Calculated properties

r²SCAN+rVV10 run on 2×1-reconstructed Si(001) with rebonded SB steps, otherwise H-terminated, reaction Si4H10(g) → Si2H5* + Si2H5* (dissociative adsorption) at two neighbouring rebonded atoms at a step's foot (bare Si and bare Si), A = 4.73 nm² per surface cell finished: Si-Si distance at the transition state (a bond that the reaction forms, shorter of two) = 2.81 Å, Si-Si distance at the transition state (a bond that the reaction forms, longer of two) = 3.25 Å, R(Si-Si) in the transition-state geometry, bond broken = 2.36 Å, lower limit of the transition-state imaginary frequency = 109 1/cm